K5CuO2S (P4/mmm, no. 123) by r2SCAN+rVV10 → occupation n_3p per S atom 5.4, centre of gravity of the occupied S 3p states with respect to the top of the valence band -1.53 eV
CaIn6Sn5 (Immm) by r²SCAN → calculated band gap 0.00 eV
Fr2OsO3 (P63/mmc, no. 194) by r2SCAN+rVV10 → O-site Vzz 3.38 ×10²¹ V/m², O quadrupolar asymmetry parameter ηQ 0.78, O quadrupolar coupling constant CQ (absolute value) 2.09 MHz, highest NQR transition frequency for O 0.574 MHz
Mg8Rh2Cu (C2/m, no. 12) by r²SCAN → ρ × λ (worst axis) 16.2 ×10⁻¹⁶ Ω m²
Ra3Fe2AmO9 (P-3m1, no. 164) by r2SCAN+U → average volume per atom 14.4 Å3/atom
Tl2(IO3)3 (P-1, no. 2) by r2SCAN shifted to the HSE06 gap → n(589 nm) at 51° from the b axis 2.08, n(589 nm) at 33° from the a axis 2.21, n (λ = 589 nm, E nearly ⊥ ab) 2.24
CrTiV2O10 (P-4m2) by r2SCAN+rVV10 → Cr-site Vzz 3.48 ×10²¹ V/m², Cr quadrupolar asymmetry parameter ηQ 0.00, Cr quadrupolar coupling constant CQ (absolute value) 12.6 MHz, highest NQR transition frequency for Cr 6.30 MHz, Ti-site Vzz 2.87 ×10²¹ V/m², Ti quadrupolar asymmetry parameter ηQ 0.00
Cu3(PO4)2 (P-1) by HSE06 → calculated minimum direct band gap 3.80 eV
Tl2Cu2HfS4 (C2/m, no. 12) by HSE06 → calculated minimum direct band gap 1.25 eV, bandgap calculated with spin–orbit coupling (SOC) 1.07 eV, calculated direct gap Eg,dir with spin-orbit coupling included 1.24 eV
Hf6PdIn2 (P-62m, no. 189) by r²SCAN → interband contribution to ε2 at 3 eV 12, interband contribution to ε2 at 5 eV 9.2
Ba2MgGe2O7 (P-421m, no. 113) by r²SCAN → elastic stiffness constant C11 130 GPa, elastic stiffness constant C12 59.8 GPa, elastic stiffness constant C13 56.1 GPa, elastic stiffness constant C33 124 GPa, elastic stiffness constant C44 35.4 GPa, elastic stiffness constant C66 43.2 GPa
SrCu2In4 (Pnma, no. 62) by r²SCAN → nearest-neighbour bond length d(Cu–In) 2.70 Å, nearest-neighbour bond length d(Sr–In) 3.31 Å
Ti2AuIn (Pmmn, no. 59) by r²SCAN → ΔEf -0.40 eV atom⁻¹
Sc2Cu3 (Fdd2, no. 43) by r²SCAN → average Bader charge of Sc 1.51 e, average Bader charge of Cu -1.00 e
LaHSe (P63/mmc, no. 194) by r2SCAN+SOC → r2SCAN+SOC band gap 2.52 eV
Ti8PdAu3 (P4/mmm, no. 123) by r²SCAN → reflectivity (450 nm) 57 %, reflectivity (550 nm) 59 %, reflectivity (633 nm) 60 %, reflectivity (650 nm) 60 %
PbY2Br2 (R-3m, no. 166) by r2SCAN+rVV10 → ΔEf -1.48 eV atom⁻¹
Tl2Ni(CN)4 (P21/c, no. 14) by r²SCAN → nearest-neighbour bond length d(C–N) 1.16 Å, nearest-neighbour bond length d(Ni–C) 1.84 Å, nearest-neighbour bond length d(Tl–N) 2.80 Å
Ca2RhGa12 (P4/mmm, no. 123) by r²SCAN → density of states at the Fermi energy 0.29 per eV per atom
Al2AsS4 (P4/nnc, no. 126) by r²SCAN → S quadrupolar coupling constant CQ (absolute value) 8.80 MHz, highest NQR transition frequency for S 4.90 MHz
Pd3IrTe8 (C2/m, no. 12) by r2SCAN+rVV10 → nearest-neighbour bond length d(Ir–Te) 2.65 Å, nearest-neighbour bond length d(Pd–Te) 2.69 Å
HfZr2TiN4 (P2/m) by r²SCAN → volume-normalized absorption cross section of a small nanosphere in water (400–700 nm) 59 μm²/μm³, volume-normalized absorption cross section of a small nanosphere in water (700–1350 nm) 1.3 μm²/μm³
TiNb5C4 (C2/m, no. 12) by r²SCAN → Drude plasma frequency 3.02 eV, square root of the mean-square Fermi velocity 3.45 ×10⁵ m/s, interconnect figure of merit ρλ 21.0 ×10⁻¹⁶ Ω m², lowest free-carrier plasma energy 2.21 eV, largest principal value of ωp 3.54 eV, electrical resistivity times electron mean free path (ρ·λ) for transport along the best axis 15.7 ×10⁻¹⁶ Ω m²
Ag2B2SeS3 (C2, no. 5) by r2SCAN shifted to the HSE06 gap → E_onset (direct absorption, α = 1/μm) 3.31 eV, calculated excess of the optical onset over the energy gap 0.57 eV, E_onset (direct absorption, α = 10/μm) 3.66 eV, α_direct at λ = 589 nm 0.00 per μm, η_max of an ideal 0.5 μm thick solar cell (direct transitions only) 2.1 %
MnNi2Ir (P4/mmm, no. 123) by r²SCAN → average Bader charge of Mn 0.84 e, average Bader charge of Ni 0.00 e, average Bader charge of Ir -0.84 e
PbGa2O5 (Cmcm, no. 63) by r²SCAN → electron effective mass along c 0.19 m₀, me*[010] 0.26 m₀, electron effective mass me* along the a direction 0.27 m₀
HfPt5Si (P4/mmm, no. 123) by r²SCAN → density of states at the Fermi energy 0.15 per eV per atom
BiSe2 (bismuth diselenide) (C2/m, no. 12) by r2SCAN+rVV10 → bulk/shear modulus ratio 2.02, longitudinal speed of sound 2.68 km/s, transverse sound velocity 1.46 km/s, average elastic wave velocity vm 1.63 km/s, θ_Debye 160 K, κ_min 0.34 W m-1 K-1
Sc3Ge (P42/n, no. 86) by r²SCAN → Ge-site Vzz -2.31 ×10²¹ V/m², Ge quadrupolar asymmetry parameter ηQ 0.35, Ge quadrupolar coupling constant CQ (absolute value) 11.0 MHz, highest NQR transition frequency for Ge 1.81 MHz
MgTiPtZn (F-43m) by r²SCAN → real part of the dielectric function at 633 nm -3.9, imaginary part of the dielectric function at 633 nm 17
Cs2Ag3CeF12 (C2, no. 5) by r2SCAN shifted to the HSE06 gap → refractive index in the long-wavelength limit 1.71, electronic contribution to the dielectric constant 2.92, real part of the complex refractive index at 589 nm 1.87, static electronic birefringence 0.330, birefringence at a wavelength of 589 nm 0.544, E_onset (direct absorption, α = 1/μm) 2.66 eV
Rb2NaCrOF5 (Fmm2, no. 42) by r2SCAN+U → magnetization 0.16 T